The reaction Hf-O + HCl → Hf-Cl + H-O of one molecule with one Hf-O bond in HfAl₂O₅ in non-crystalline form (at one representative 2.11 Å Hf–O bond, attacked Hf coordinated by 7 O, leaving O by 2 Al and 1 Hf at 100° and 101° to that bond) was studied in r2SCAN on r2SCAN+rVV10 geometries (remark: the same calculation in r2SCAN+rVV10 missed its lab check on reaction energies; a learned potential made the glass; other bonds change too; the search is unsure in glasses with a metal; the molecule falls apart with no barrier; the attacked bond doesn't fully break), where its reaction energy (from the free gas and the empty glass, negative if favourable) equals 2.19 eV.
the elementary step Al(CH₂CHCH₂)Cl* + * → AlCl* + CH₂CHCH₂* on Al-terminated Ni₂Al₃(10-11) was studied in r2SCAN+rVV10//rev-vdW-DF2 (remark: this method puts whole depositions too far uphill), where its reaction energy (each species adsorbed separately) equals -0.26 eV.